{"compound": "h-boron nitride", "system": "C–C complex (C_N–C_N), at the measured lattice, charge -1, spin 1/2, about C2v symmetry, nucleus: B with 2 N at 1.45 to 1.46 Å and 1 C at 1.50 Å, 1.5 Å from the atom with the most spin, mean of 2 alike", "method": "DD-PBE0 on HSE06 geometries", "isotropic hyperfine parameter a for ¹¹B [MHz]": -8.36, "b(¹¹B) (A∥ = a + 2b) [MHz]": 3.00, "e²qQ/h for ¹¹B [MHz]": 4.16, "Voronoi spin population of the atom [electrons]": 0.054}